Task: estimate the r²SCAN result for a fluorine–carbon defect pair (F_O–C_O) in baddeleyite (zirconium oxide) (charge -1, on the O site with 4 Zr at 2.15 to 2.27 Å and the O site with 3 Zr at 2.05 to 2.16 Å, atom: C with 4 Zr at 2.12 to 2.16 Å, 1 F at 2.61 Å and 2 O at 2.70 to 2.74 Å, part of the defect).
Answer: C Bader charge q (ground state) -1.80 e